| Compound | Symmetry | Case | Method | Remark | Directional harmonic mean hole mass ⟨1/m_h*⟩⁻¹ [m_e] |
|---|---|---|---|---|---|
| Ba2TiPbO6 | Fm-3m | - | GGA-PBE | - | 1.163 |
| In2O3 | P3_121 | +0.5% isotropic strain within the (11-20) plane | r²SCAN | doubtful | 1.998 |
| YAlO3 | R32 | - | r²SCAN | doubtful | 1.742 |
| Cs2LiBiBr6 | Fm-3m | - | GLLB-SC | - | 1.559 |